First-principles data

crystal, symmetry, system, theory, remark, result
SiH3(NMe2) adsorbed on amorphous Si3N4 with 4.3 F and 4.3 NH per nm², -, "coverage 0.86 × 10¹⁴ cm⁻², molecular state", r2SCAN+rVV10, "one small patch, and a learned potential made the glass; the surface is metastable, as it has a lower form", sum of the net atomic Bader charges over the adsorbate 0.05 e; shift in the local vacuum level above the surface upon adsorption -0.31 eV
interstitial N at the Σ5 (310)[001] symmetric tilt grain boundary in θ-CuAl2, -, solute coverage of 2.2 nm⁻², r2SCAN + Landauer transport, this method missed its lab check on pure metals' clean boundaries; may include another fault beside the boundary; may not be converged, RA_doped − RA_clean 0.353 fΩ m²; AR 0.855 fΩ m²; average probability of electron reflection 44.1 %; Landauer conductance per unit cross-sectional area 0.5160 ×10¹⁵ S/m²
rock-salt AlN co-doped with 8.33 at.% Li and 16.7 at.% Ti (cation basis), -, "no applied stress, one SQS realization with cell contents Al36Ti8Li4N48", DFT (r2SCAN), not checked against measurements, unit-cell dimension a 4.091 Å
reaction IrO(Cp)* → Ir(Cp)* + O* on Ir(211), -, -, harmonic transition-state theory on RPBE//rev-vdW-DF2, "an adsorbate's ring lies on the surface, and has nearly left its metal", log10 k_fwd (s⁻¹) at 200 °C 8.6; log10 k_fwd (s⁻¹) at 300 °C 9.3; log10 k_fwd (s⁻¹) at 400 °C 9.8
SiH4 on Ru/Si-terminated RuSi(110) (CsCl type) with 7.2 Cl/nm² precoverage, -, supercell area of 0.97 nm², RPBE//rev-vdW-DF2, "the same calculation in rev-vdW-DF2 missed its lab check on clean surfaces; the surface itself rearranges; the layer rearranges into a higher form than its reference, and a lower one may exist; an adsorbed state may be short-lived; it may split as it lands", "E_ads − E_ads(clean surface), positive if weaker 0.97 eV"
amorphous In-Ga-Zn oxide (In:Ga:Zn = 1:1:2), -, "Zn atom (bonded to 4 O; to 5 O without the defect; 2.40 Å from the defect) at an O vacancy holding one H (charge -1; as H on metal; the missing O was bonded to 1 In, 1 Ga and 1 Zn; nearest metals Ga at 1.7 Å, In at 2.2 Å, Zn at 2.4 Å, Zn at 3.1 Å and Zn at 3.2 Å)", HSE06 on r2SCAN geometries, "such values missed their lab check; a learned potential made the glass; it may ionize in a larger cell; metals trap two of the electrons, and in HSE06 such forms are almost never as stable as charge +1", zinc-67 quadrupolar coupling C_Q 35.3 MHz
Al(C2H5)2I adsorbate on γ-phase TiAl(110) with Al termination, -, -, detailed balance with unit sticking on rev-vdW-DF2, "this method missed its lab check on binding energies; some starts fell apart, so it may be short-lived", log10(k_d/s⁻¹) for desorption at 200 °C 2.9
InGaZnO4, P2/m, "Hf on In's site next to interstitial O, with its cations ordered, on the In site with 6 O neighbours at a mean 2.19 Å, net spin 1 μB at charge +2 and 0 μB at charge +1", hybrid DFT (HSE06), "from an extrapolated curve; such barriers missed their lab check, and real ones can be far lower", Marcus barrier for conduction-band electron capture by the +2 charge state 0.22 eV; hole capture barrier from Marcus theory (initial charge state +1) 0.13 eV
wurtzite ZnO, P63mc, "N on O's site next to a vacancy of Zn, net spin 2 μB at charge +1 and 1 μB at charge 0, in a metastable form at charge +1", HISS, one charge is never the lowest (negative U); such values missed their lab check, "ΔE_rel at q = +1, initial geometry q = 0 1.49 eV; Huang–Rhys factor S for relaxation in charge state +1 from the geometry of charge state 0 45; energy of the effective phonon mode at charge +1, 1D configuration coordinate for the +1/0 transition 30 meV; energy of the effective phonon mode at charge 0, 1D configuration coordinate for the +1/0 transition 36 meV; emission FWHM at 0 K for hole capture in charge state 0 0.52 eV"
"bare (010) surface of NiSi (space group Pnma, b < a and b < c)", -, "C atom (bonded to 3 H and C; one of 2 alike) of intact adsorbed SiH3(NEt2), adsorbed at an areal density of 0.89/nm²", PBEsol ΔSCF on r2SCAN+rVV10 geometries, "not checked against measurements; the thin slab distorts; the surface is metastable, as it has a lower form", "core-level C 1s binding-energy shift (relative to C bonded to 3 H and C in gaseous SiH3(NEt2), after adding the adsorbate-free surface's work function) -0.71 eV"
"Ge(100) 2×1 with each dimer SH-capped on one atom and H-capped on the other, the SH-capped atoms all on the same side of the row", -, "etch step (*Ge)2(*GeH)Ge(SH) + HF(g) + HF(g) → (*Ge)2GeF(SH) + *GeH2 + HF(g) (HF breaking the Ge-Ge dimer bond, with a second HF as the proton's relay), initial-state site: d(Ge–S) = 2.26 Å, d(Ge–Ge) = 2.45, 2.46, 2.50 Å, cell area 1.28 nm²", rev-vdW-DF2//r2SCAN+rVV10, r2SCAN+rVV10 missed its lab check on barriers; the relay never takes the proton, activation barrier relative to the adsorbed state 1.50 eV; energy of the TS referenced to the separated reactants 0.61 eV; reverse barrier from the adsorbed products 1.30 eV
TiSi, Pnma, "Nb interstitial migration, b < c < a", PBEsol on r2SCAN geometries, not checked against measurements, "energy cost of the true interstitial over the most stable form, where it replaces a host atom on its site 0.72 eV"